Calculated properties

Crystal & System & Functional & Remark & Arrhenius activation energy at 250 °C, relative to the adsorbed state [eV] & lg(A/s⁻¹) for the forward reaction of the adsorbed reactant, T = 250 °C & log k (base 10, k in s⁻¹) for the surface reaction from the adsorbed state at 250 °C & log10 of the rate constant of the reverse reaction in s⁻¹ at 250 °C & E$_{a}$,des of the gaseous product at 250 °C (Arrhenius) [eV] & log10 of the pre-exponential of the product desorption step in s⁻¹ at 250 °C \\
\hline
methylated amorphous SiO2 (a model of SiOCH), with 2.8 Si-CH3 and 1.4 OH per nm², carrying the product of O-H* + Mo(NtBu)2(NMe2)2 → O-Mo(NtBu)2(NMe2)* + HNMe2 & reaction Mo(NtBu)2(NMe2)* + H2 → MoH(NtBu)2* + HNMe2, surface cell area 1.45 nm², p = 10 Pa & transition-state theory on r2SCAN+rVV10 & not checked against measurements; one patch of a glass that a learned potential made; the reference surface relaxed to a lower form; the slab may have a lower form & 1.26 & 10.5 & -1.6 & -0.2 & 1.00 & 17.5 \\